{"compound": "an extra H atom in amorphous Ru70Ta30", "system": "in one cell, at the most stable site, with nearby atoms Ru 1.79, Ru 1.88, Ta 2.11, Ta 2.24 Å away", "method": "r2SCAN", "remark": "a learned potential made the glass", "wavenumber of the lowest of three localised hydrogen modes in a rigid host [cm^-1]": 814, "H local vibrational mode (LVM) frequency (middle of three, fixed host) [cm^-1]": 968, "highest of the three normal-mode frequencies of hydrogen in a rigid host [cm^-1]": 1128}
{"compound": "one additional H atom incorporated in an amorphous Ta50C25N25 matrix", "system": "in one cell, at the most stable site, with nearby atoms Ta 1.95, Ta 1.96, C 2.51 Å away", "method": "r2SCAN", "remark": "a learned potential made the glass", "wavenumber of the lowest of three localised hydrogen modes in a rigid host [cm^-1]": 603, "H local vibrational mode (LVM) frequency (middle of three, fixed host) [cm^-1]": 1006, "highest of the three normal-mode frequencies of hydrogen in a rigid host [cm^-1]": 1320}